YGe<sub>64</sub> (P-43m), Ar<sub>i</sub> / DFT-r2SCAN / change in cell volume induced by one extra argon atom: 17.2 Å3 / M<sub>tot</sub>(host cell + one Ar atom) − M<sub>tot</sub>(host cell): 0.00 μB
Pt<sub>7</sub>Au (Fm-3m), Ar<sub>i</sub> / DFT-r2SCAN / change in cell volume induced by one extra argon atom: 56.6 Å3 / M<sub>tot</sub>(host cell + one Ar atom) − M<sub>tot</sub>(host cell): 0.00 μB
Ti<sub>2</sub>Ge<sub>3</sub>Si (C222<sub>1</sub>), Ar<sub>i</sub> / DFT-r2SCAN (remark: with one Ge atom pushed out of its site) / change in cell volume induced by one extra argon atom: 40.7 Å3
ZrTiN<sub>2</sub> (R-3m), Ar<sub>i</sub> / DFT-r2SCAN / change in cell volume induced by one extra argon atom: 30.3 Å3 / M<sub>tot</sub>(host cell + one Ar atom) − M<sub>tot</sub>(host cell): 0.00 μB
Pd<sub>5</sub>B (P2<sub>1</sub>/c), Ar<sub>i</sub> / DFT-r2SCAN / change in cell volume induced by one extra argon atom: 29.8 Å3 / M<sub>tot</sub>(host cell + one Ar atom) − M<sub>tot</sub>(host cell): 0.00 μB
WRh<sub>5</sub> (Cmmm), Ar<sub>i</sub> / DFT-r2SCAN / change in cell volume induced by one extra argon atom: 29.4 Å3 / M<sub>tot</sub>(host cell + one Ar atom) − M<sub>tot</sub>(host cell): 0.00 μB